Within r2SCAN+rVV10, the Ag5Bi4Se4S5(001) surface (I4/mmm, No. 139) is found to have a vacuum work function of 4.57 eV.

the ordered Hf0.5Ti0.5Ru2Ge(01-18) surface (R-3m, No. 166) was studied in r2SCAN meta-GGA, where its vacuum work function equals 4.27 eV.